Calculated properties

formula	symmetry	system	theory	surface energy [J/m²]
CuDySb<sub>2</sub>	P4/nmm	(1 0 1)-oriented surface, top layer Sb, then CuSb	DFT (r2SCAN)	0.79
NbFeSb	F-43m	(110) surface, ending in NbFeSb over NbFeSb	DFT (r2SCAN)	2.12
NiCaGe	P4/nmm	(0 0 1)-oriented surface, top layer Ca, then Ge	DFT (r2SCAN)	0.51
Mn2Au5	C2/m	(112) surface, ending in Mn2Au5 over Mn2Au5	DFT (r2SCAN)	1.07
KSnC<sub>2</sub>O<sub>4</sub>F	P2<sub>1</sub>/c	(1 1 1)-oriented surface, top layer Sn, then half a plane of O, O, F and K	r²SCAN+rVV10	0.27
La<sub>2</sub>TeS<sub>2</sub>	P-3m1	(01-11)-oriented surface, top layer S, then La	r²SCAN+rVV10	0.58
Ba4Bi3O10	I4/mmm	(105) surface, ending in half a plane of Ba2O over O	DFT (r2SCAN)	0.64
N<sub>2</sub>H<sub>8</sub>VOF<sub>4</sub>	Pna2<sub>1</sub>	(1 0 0)-oriented surface, top layer half a plane of H, then NH<sub>2</sub> (out of NH<sub>2</sub>V), O, 2 F (out of HF<sub>2</sub>), H (out of HF<sub>2</sub>), V (out of NH<sub>2</sub>V), H, H, half a plane of H and H	r²SCAN+U+rVV10	0.35
Ba3Sc(CO3)F7	Cmcm	(221) surface, ending in F over O	DFT (r2SCAN)	0.47
CoGeTe<sub>3</sub>	R-3	(0001)-oriented surface, top layer 3 Te, then Ge	r²SCAN+rVV10	0.17
SnNbTi	Cmcm	(0 1 0)-oriented surface, top layer Ti, then Sn	DFT (r2SCAN)	1.03
Ca3Zn3Al	Cmcm	(100) surface, ending in Ca3Zn3Al over Ca3Zn3Al	DFT (r2SCAN)	0.91